[HSE06] lutetium digermanate (P1̄), antisite Lu on the Ge sublattice, site 2i at 0.23 0.94 0.35: ε(+/2+) − Ev = 0.66 eV, Ec − ε(+/2+) = 4.64 eV, ε(-/+) − Ev = 1.50 eV, Ec − ε(-/+) = 3.81 eV
[r2SCAN with HSE06 band edges] copper gallium aluminum selenide Cu₃GaAl₂Se₆ (C2), Mg-on-Cu substitution, site 4c at 0.17 0.75 0.83, in the growth that favours it most: formation energy with the Fermi level at midgap = 0.64 eV
[r2SCAN+rVV10] SbOF₃ (P1̄), (100) surface, F-terminated, with F and F beneath: surface formation energy = 0.10 J m⁻²
[r2SCAN with HSE06 band edges] BaCu₆Ge₂S₈ (Pbcm), antisite Ge on the Cu sublattice, site 8e at 0.44 0.59 0.55: ZPL position for electron capture by a center of charge +1 = 1.05 eV, reorganization energy for electron capture by the q = +1 defect = 0.38 eV, average phonon energy ⟨ħω⟩ for electron trapping at a defect of charge +1 = 17 meV, lower limit of the Huang-Rhys parameter for electron capture at q = +1 = 21.9, classical NMP barrier (e⁻ capture, initial charge state +1) = 0.29 eV, luminescence band maximum for radiative capture of an electron by the defect with charge +1 = 0.66 eV
[HSE06] B3 zinc monoxide, Li interstitial: ε(0/+) − Ev = 2.37 eV, Ec − ε(0/+) = 0.03 eV [measured: ZnO (P63mc): defect level below the conduction band = 0.05 eV (for Li, donor, interstitial)]
[r²SCAN] nickel platinum silicide Ni₃PtSi₂ (P4mm), (100) surface, NiPtSi-terminated, with Ni₂Si beneath: WF = 4.97 eV
[r2SCAN with HSE06 band edges] Ta3O6N (Cm), N vacancy, site 2a at 0.94 0 0.79, in the growth that favours it most (remark: further charges may be stable; By its imaginary polar vibration the perfect crystal would distort at 0 K, and these numbers are for the undistorted form): formation energy at the VBM for charge state +3 = -6.02 eV, formation energy at the VBM for charge state +2 = -3.53 eV, formation energy at the VBM for charge state +1 = -0.79 eV
[HSE06] diamond cubic elemental silicon, Fe interstitial complexed with Ga on a lattice site (remark: shallow levels aren't counted): most positive stable charge state = 1 e, minimum stable charge = 0 e
[HSE06] Mg₃Al₂Si₃O₁₂ (Ia3̄d), Ce-on-Mg substitution: ε(+/2+) − Ev = 2.57 eV, Ec − ε(+/2+) = 4.49 eV, ε(-/+) − Ev = 6.47 eV, Ec − ε(-/+) = 0.59 eV
[r2SCAN+rVV10] RbPuH₂Br₈ (P1̄): Pu-site μ_spin magnitude (incl. SOC) = 3.23 μ_B
[r2SCAN+rVV10 with HSE06 band edges] gallium selenide Ga₇Se₁₀ (R32), P-on-Se substitution, site 18f at 0.03 0.47 0.39, in the growth that favours it most: formation energy with the Fermi level at midgap = 0.61 eV
[r²SCAN] BaC2O4 (P-1), (100) surface, ending in Ba over 2 O: surface formation energy = 0.41 J m⁻²
[r2SCAN+rVV10 with HSE06 band edges] zinc indium selenide Zn₃In₂Se₆ (R3), Co-on-Zn substitution: ε(0/+) − Ev = 0.03 eV, Ec − ε(0/+) = 1.86 eV
[r²SCAN] Mg3Au2Sn (P4/mmm), (001) surface, ending in Mg over Au, Mg and Au and, on the other side, ending in Sn over Mg: averaged surface energy E_surf = 0.64 J m⁻², average isotropic surface stress (positive = tensile) = 0.1 N/m
[HSE06] wolframite indium orthoniobate, (111̄) surface, O-terminated, with O and O beneath, from the bulk band edges: ionization potential (IP) = 8.40 eV
[r²SCAN] EuAuAs (P63/mmc), (0001) surface, ending in half a plane of Eu over AuAs: WF = 2.16 eV
[HSE06] ZB gallium monoarsenide, As vacancy complexed with antisite Ga on the As sublattice (remark: Ga_As–v_As(-3) can rearrange into a lower defect; Ga_As–v_As can rearrange into a lower defect; shallow levels aren't counted): minimum stable charge = -3 e
[r2SCAN+rVV10 with HSE06 band edges] magnesium cadmium telluride MgCdTe₂ (Pmn2₁), interstitial Cd (remark: further charges may be stable): number of unpaired spins in charge state +2 = 0.00, number of unpaired spins in charge state +1 = 1, number of unpaired spins in charge state 0 = 0.00
[r²SCAN] magnesium palladium silicide Mg₅Pd₁₀Si₁₆ (F4̄3m), (100) surface, Pd-terminated, with 4 Si beneath: tensile surface stress τ averaged over in-plane directions = 1.0 N/m
[PBE0] cubic scandium sesquioxide, Mg-on-Sc substitution complexed with a Mg-on-Sc substitution: E_bind for Mg_Sc⁰ + Mg_Sc⁰ ⇌ (Mg_Sc-Mg_Sc)⁰ (positive if bound) = 0.98 eV, E_bind for Mg_Sc⁻ + Mg_Sc⁻ ⇌ (Mg_Sc-Mg_Sc)²⁻ (positive if bound) = -0.35 eV
[r²SCAN] CuGeAsS (R3m): volume = 20.1 Å³/atom
[HSE06] cesium cobalt oxide Cs₂CoO₃ (Cmce), (001) surface, terminated by a half layer of O, with Co beneath, from the bulk band edges: ionization potential (IP) = 5.30 eV
[HSE06] Ba₂RuO₂Se₂ (C2/m), (111) surface, O-terminated, with Se beneath, from the bulk band edges: ionization potential (IP) = 4.59 eV
[r²SCAN] Bi₂O(SO₄)₂ (P1̄), (001) surface, O-terminated, with O and O beneath: occupied surface-state level above the bulk VBM = 0.36 eV, tensile surface stress τ averaged over in-plane directions = 0.7 N/m